Simulation summary

[r2SCAN + T-matrix and Boltzmann transport] bixbyite diindium trioxide, Mg_i, q = +2, n_def = 1 × 10²⁰ cm⁻³, no scattering by free carriers (remark: this method missed its lab check on dopants that give free carriers; the defect's scattering is probably a little low): lattice thermal conductivity at room temperature with defect scattering from force-constant changes only (defect mass neglected) = 11.6 W/(m·K)
[r²SCAN] InGaZnO4 in a low-density amorphous state at 4.75 g/cm³, O atom (bonded to 2 In and 2 Zn at 2.00 to 2.23 Å), melt-quench model no. 6, without defects (remark: such values missed their lab check; a learned potential made the glass): C_Q (e²qQ/h) of ¹⁷O = -2.55 MHz, asymmetry parameter of the nuclear quadrupole interaction = 0.40
[rev-vdW-DF2] reaction H2* → 2 H* on Si-terminated hexagonal MoSi2(10-11): transition-state H–H bond length for the bond being broken = 0.98 Å, ν‡ (magnitude of the imaginary frequency, fixed slab) = 968 cm-1, net atomic Bader charges summed over the adsorbate in the transition state = -0.35 e, ZPE(TS) − ZPE(reactant state) = -0.02 eV
[RPBE] iridium vacancy on the (111) face of fcc iridium, bulk-terminated surface (remark: the same calculation in r2SCAN missed its lab check on pure metals' adatoms): Em = 2.07 eV, activation energy of diffusion, formation plus migration = 3.53 eV
[r2SCAN-D4//ωB97X-D3(BJ)] post-reaction complex of the ligand exchange TiBr4 + AlI3 → TiBr3I + AlBrI2 in the gas phase, 2S+1 = 1 (remark: not checked against measurements): enthalpy relative to the separated reactants at 298 K = -36.8 kJ mol⁻¹
[HSE06 at r2SCAN's lattice] diamond cubic Si [Fd-3m], Pt on Si's site next to interstitial O, charge 0, Cs symmetry, local vibrational mode: the 2nd highest of 2, mostly of atoms other than the defect's O: harmonic wavenumber for a supercell of 64 lattice sites with single-k-point sampling = 601 cm-1
[PBEsol on r2SCAN geometries] TaSi2 [P6222], dissolved Pt, rich limits set by the pure elements or spontaneous vacancies, ignoring other compounds (remark: the same calculation in r2SCAN missed its lab check; this route is in doubt): equilibrium Ea for Ta-vacancy-assisted diffusion from the ground-state site, Ta-rich = 10.74 eV, equilibrium activation energy for diffusion by the Ta vacancy mechanism, relative to its most stable site (Si-rich limit) = 6.90 eV
[scalar-relativistic r2SCAN] pair of neutral Mg and Zn atoms in vacuum, lowest-energy electronic state found: energy of the next electron configuration found above the lowest at 1.8 Å separation = 0.02 eV, energy of the next electron configuration found above the lowest at 2 Å separation = 0.37 eV, energy of the next electron configuration found above the lowest at 2.2 Å separation = 0.69 eV, energy of the next electron configuration found above the lowest at 2.4 Å separation = 0.99 eV
[transition-state theory on r2SCAN+rVV10] SiO2 in the amorphous state, reaction Si-O + HBr → Si-Br + H-O of one molecule with one Si-O bond, breaking one 1.64 Å bond, chosen for its low saddle-point energy, between an attacked Si with 4 O ligands and a leaving O linking 2 Si at an angle of 128° (remark: not checked against measurements; a learned potential made the glass; rough, as the saddle's unstable mode wasn't resolved; no tunnelling or back reaction): decadic logarithm of the kinetic prefactor in s⁻¹ with the zero-point vibrational term at 900 °C = 11.2
[rev-vdW-DF2] bond scission of adsorbed CH3CH2C(O)CHCCHC that gives CH3CHC(O)CHCCHC* and H* on ruthenium (0001): TS C···H distance (bond cleavage) = 1.50 Å, ν‡ (magnitude of the imaginary frequency, fixed slab) = 897 cm-1, net atomic Bader charges summed over the adsorbate in the transition state = -1.32 e, ZPE(TS) − ZPE(reactant state) = -0.15 eV
[HSE06 on r2SCAN+rVV10 geometries] freestanding (001)-oriented monoclinic HfO2 (P21/c) thin film with a thickness of 6 cation layers, after adsorption of 2 HF per 26 Å² on each of the two surfaces (remark: not checked against measurements; sensitive to the arrangement of H; the k-mesh can miss a band edge): electron affinity Eea of the termination with the higher vacuum energy, using the bulk conduction band edge = 3.06 eV, E_vac − E_CBM(bulk) at the face with the lower vacuum level = 2.46 eV
[r2SCAN ΔSCF on r2SCAN+rVV10 geometries] Mo(110), with half a layer of O in threefold hollows (2×1), O atom (in C2H5O; bonded to C, and to 3 Mo of the surface) of reacted Si(OEt)4 (split into C6H15O3Si (on Mo and O) and C2H5O (on Mo)), coverage 0.89 per nm² (remark: its lab check passed, but had no case like this; other products may be lower): O 1s core-electron binding energy (CEBE) from EF on a scale anchored to one measured line = 531.90 eV
[r²SCAN] cation-deficient rocksalt AlN with 18.8% Zr and 6.25% compensating vacancies on the cation sublattice, 0 GPa, Al36Zr9N48 quasirandom supercell, single configuration (remark: the same calculation in r2SCAN+rVV10 missed its lab check): total energy relative to the wurtzite structure = 219.2 meV per formula unit
[scalar-relativistic LDA] pair of neutral O and Te atoms in vacuum, lowest-energy state found, with respect to the isolated atoms (remark: not checked against measurements): pair interaction energy at an interatomic distance of 1.1 Å = 37.04 eV, pair interaction energy at an interatomic distance of 1.2 Å = 18.97 eV, pair interaction energy at an interatomic distance of 1.3 Å = 7.884 eV, pair interaction energy at an interatomic distance of 1.4 Å = 1.273 eV, pair interaction energy at an interatomic distance of 1.5 Å = -2.523 eV, pair interaction energy at an interatomic distance of 1.6 Å = -4.567 eV
[HSE06 (relaxed in HSE06) + transition-state theory with r2SCAN prefactors] an O vacancy holding one H in amorphous In-Zn oxide (In:Zn = 1:2), mean over sites (remark: a learned potential made the glass; not checked against measurements; in r2SCAN it would probably ionise first at some sites): base-10 logarithm of the transition-state-theory rate (per second) for metal-bound H to hydroxyl conversion over the lowest barrier, q = +1, 100 °C = -3.1, base-10 logarithm of the transition-state-theory rate (per second) for metal-bound H to hydroxyl conversion over the lowest barrier, q = +1, 250 °C = 1.5, base-10 logarithm of the transition-state-theory rate (per second) for metal-bound H to hydroxyl conversion over the lowest barrier, q = +1, 400 °C = 4.1
[rev-vdW-DF2] cleavage of chlorine from surface-bound SiClF3, with SiF3 and Cl both staying adsorbed, on Mo3Si(110) terminated by silicon (remark: this method missed its lab check): forward barrier Ea,fwd, referenced to the adsorbed reactant = 0.33 eV, saddle-point energy with respect to the gaseous reactant = 0.06 eV